Calculated properties

* Nb$_3$CN$_2$ (space group Amm2, orthorhombic): PBEsol ρ(300 K) 24.3 μΩ·cm
* Pt$_6$TiIn (space group P4/mmm, tetragonal): HSE06 K$_0$ 236 GPa
* LaBa$_3$ (space group P$\bar{6}$m2, hexagonal): SevenNet-0 (machine-learned potential) second-order elastic constant C$_{44}$ 3.18 GPa, Poisson's ratio (Hill) 0.337, longitudinal sound velocity v$_l$ (polycrystalline) 1.923 km/s, transverse wave speed c$_T$ in a polycrystalline solid 0.955 km/s, Debye temperature derived from elastic moduli 84.28 K
* In4GaN5 (space group R-3m): r2SCAN (remark: without LO-TO splitting) highest Γ-point phonon frequency 587 cm^-1
* AlGa$_2$BP$_4$ (space group Amm2, orthorhombic), ε = -4.5% along [010], all other strain components zero: r²SCAN+D4 strain-induced change in total energy 25.90 meV per atom, axial stress under uniaxial loading (tensile positive) -10.65 GPa
* Ag$_2$RbFrTe$_2$ (space group P$\bar{3}$m1, trigonal): PBEsol minimum optical phonon frequency ω$_{min}$ at the Γ point (imaginary modes negative) 34.80 cm^-1
* Sr2PtH4 (space group I4/mmm), +2% biaxial strain in the (001) plane, other dimensions held: HSE06 calculated E$_g$^dir 1.900 eV, strain-induced change in total energy 3.721 meV per atom, average in-plane normal stress (+ tensile, − compressive) 1.931 GPa
* Al$_3$InTeSe$_3$ (space group Cm, monoclinic): PET-OMat-S+D3(BJ) (machine-learned potential) K$_0$ 24 GPa
* Y3CuS6 (space group P-1): r2SCAN (remark: doubtful: the gap is so narrow that the bands may be inverted) orientationally averaged effective hole mass (harmonic average) 0.524 mₑ
* W$_3$Ti$_2$CN$_4$ (space group P3m1, trigonal): LDA (VWN) average DOS within approximately ±0.2 eV of the Fermi level 0.401 states/eV per atom
* PbLiNa$_2$ (space group F$\bar{4}$3m, cubic): PET-OMAD-S (machine-learned potential) K$_0$ 18 GPa
* HfY$_2$O$_3$ (space group I4/mmm, tetragonal): PBEsol average volume per atom 12.9 Å^3/atom
* MnTa$_3$S$_8$ (space group R$\bar{3}$m, rhombohedral): HSE06 maximum spin magnetic moment on a single atom 4.228 μB
* Hf2NbAlC4 (space group Pmmm): LDA average DOS within approximately ±0.2 eV of the Fermi level 0.137 states/eV per atom
* Ni$_2$PtHf (space group P4/mmm, tetragonal): HSE06 Debye temperature derived from elastic moduli 361.0 K
* CuLaBaO$_4$ (space group I4mm, tetragonal), (001) in-plane biaxial strain of +1%: r2SCAN (remark: doubtful: two programs disagree under PBEsol) maximum first-shell bond length around copper 2.215 Å
* SbNS$_2$Cl$_6$ (space group Immm, orthorhombic), at p = 1 GPa: PET-OMat-S+D3(BJ) (machine-learned potential) minimum optical phonon frequency ω$_{min}$ at the Γ point (imaginary modes negative) -52.38 cm^-1
* AlGaCu$_2$Se$_4$ (space group I$\bar{4}$, tetragonal): PBEsol minimum optical phonon frequency ω$_{min}$ at the Γ point (imaginary modes negative) 62.40 cm^-1
* CdCu2SnTe3Se (space group Cm): vdW-DF-cx formation enthalpy -0.09 eV/atom
* Bi$_2$SnCd (space group I$\bar{4}$2d, tetragonal): MS-B86bl average DOS within approximately ±0.4 eV of the Fermi level 0.168 states/eV per atom
* Ta$_2$BaO$_6$ (space group P$\bar{3}$1m, trigonal): r2SCAN Debye temperature derived from elastic moduli 317.3 K
* PbCuNi$_2$ (space group I4/mmm, tetragonal): PBEsol average DOS within approximately ±0.2 eV of the Fermi level 0.604 states/eV per atom, average band velocity magnitude at E$_F$ 4.890 10⁵ m/s, polycrystalline shear modulus in the Voigt-Reuss-Hill approximation 38.84 GPa, Young's modulus E in the Hill approximation 107.5 GPa, second-order elastic constant C$_{11}$ 198.2 GPa, second-order elastic constant C$_{12}$ 118.0 GPa
* La3Se2SF3 (space group R32): PBEsol K$_0$ 90 GPa
* CuK$_2$RbCsAs$_2$ (space group R3m, rhombohedral): HSE06 net magnetic moment μ 0.14 μB per atom
* Cd$_4$MgS$_2$Se$_3$ (space group Imm2, orthorhombic), (001) in-plane biaxial strain of +1.5%: PBEsol (remark: doubtful) total (electronic + ionic) dielectric constant 10.0
* InAlCdS$_4$ (space group I$\bar{4}$, tetragonal): PET-OMat-S (machine-learned potential) average volume per atom 26.0 Å^3/atom
* NbAu$_3$Se$_2$STe (space group Cm, monoclinic): PBEsol formation enthalpy -0.31 eV/atom
* β-Al2TiO5 (space group Cmcm), +1.5% biaxial strain in the (100) plane, other dimensions held: HSE06 calculated E$_g$^dir 4.985 eV
* MnPdLaGe$_2$ (space group I$\bar{4}$m2, tetragonal), at p = 20 GPa: BEEF-vdW average volume per atom 17.0 Å^3/atom
* S (space group P3$_2$21, trigonal): HSE06+D3 calculated energy band gap 3.45 eV [observed: S (native sulfur, Fddd): band gap = 2.6 eV (approximate)]
* YFI$_2$ (space group P6$_3$/mmc, hexagonal), (11$\bar{2}$0) in-plane biaxial strain of -1.5%: r²SCAN+D3(BJ) average volume per atom 27.5 Å^3/atom
* ZnCd$_2$MgSO$_3$ (space group Pm, monoclinic), ε = +1.6% along [010], all other strain components zero: r²SCAN+rVV10 strain-induced change in total energy 1.728 meV per atom, axial stress under uniaxial loading (tensile positive) 2.202 GPa